DFT (r2SCAN) predicts that the GaMo4Te4Se4 (311) surface (F-43m) (terminated by TeSe over Ga, from the bulk band edges) has an ionization energy of 5.19 eV. hybrid DFT (HSE06) predicts that the (001) surface of alpha-Mg2V2O7 (P21/c) (ending in O (out of MgVO) over half a plane of O, MgV (out of MgVO) and O, from the bulk band edges) has an ionization energy of 9.32 eV. r2SCAN+rVV10 gives the molybdenum ditelluride (0001) surface (P-6m2) (terminated by Te over Mo, Te, Te, Mo, Te and Te, from the bulk band edges) an ionization energy of 4.97 eV. In the lab, MoTe2 (P63/mmc) shows an ionisation energy of 4.9 eV ((0001) face, photoemission). r2SCAN+U gives the manganese orthogermanate (100) surface (Pnma) (terminated by Mn over 2 O, from the bulk band edges) an ionization energy of 4.70 eV. r2SCAN+rVV10 gives the Bi2AlSe2BrCl4 (010) surface (P-1) (terminated by Cl over a half-occupied layer of Br and Bi, from the bulk band edges) an ionization energy of 6.62 eV. DFT (r2SCAN) gives the Na2Mn(NH2)4 (10-1) surface (P21/c) (terminated by H over H and Mn, from the bulk band edges) an ionization energy of 3.11 eV. hybrid DFT (HSE06) gives the vacancy-ordered double perovskite cesium hafnium iodide (331) surface (terminated by 2 I (out of CsI3) over CsI (out of CsI3) and Hf, from the bulk band edges) an ionization energy of 6.42 eV. r2SCAN+rVV10 predicts that the CaAgSb (11-20) surface (P63mc) (terminated by CaAgSb over CaAgSb, from the bulk band edges) has an ionization energy of 3.61 eV. r2SCAN+rVV10 predicts that the KSn2Cl5 (001) surface (I4/mcm) (terminated by a half-occupied layer of Sn2Cl over 2 Cl, from the bulk band edges) has an ionization energy of 6.18 eV. DFT (r2SCAN) predicts that the Ni3Sn(PO4)4 (10-1) surface (Pm) (terminated by a half-occupied layer of O over 2 O and O, from the bulk band edges) has an ionization energy of 6.85 eV. DFT (r2SCAN) predicts that the strontium thiocyanate (111) surface (C2/c) (terminated by S over C, from the bulk band edges) has an ionization energy of 6.70 eV. r2SCAN+rVV10 predicts that the (001) surface of ZrSnS3 (Pnma) (ending in S over Sn, from the bulk band edges) has an ionization energy of 5.71 eV. hybrid DFT (HSE06) predicts that the iron trigallide (100) surface (P42/mnm) (terminated by 2 Ga over FeGa2, from the bulk band edges) has an ionization energy of 4.67 eV. r2SCAN+U predicts that the (11-20) surface of Sr6YFe(BO3)6 (R-3) (ending in SrO over Sr, from the bulk band edges) has an ionization energy of 4.16 eV. DFT (r2SCAN) predicts that the (110) surface of C (Fd-3m) (ending in half a plane of C over C, from the bulk band edges) has an ionization energy of 5.68 eV. In the lab, C (diamond, Fd-3m) shows an ionisation energy of 6.02 eV (single crystal, photoelectric threshold, type IIb, photoemission). DFT (r2SCAN) gives the (112) surface of In2S3 (I41/amd) (ending in half a plane of InS2 over InS2 and S, from the bulk band edges) an ionization energy of 6.58 eV.